DFT-PBEsol predicts that Ca2MgPt4Ge3 in P-4m2 has a volume of 18.6 Å³/atom.
DFT-HSE06 predicts that Ba3SrFe2Se9 in P3m1 (at 6 GPa) (remark: not the ground state; doubtful: the cell's symmetry or starting geometry may have kept it from a lower structure) has a volume of 25.1 Å³/atom.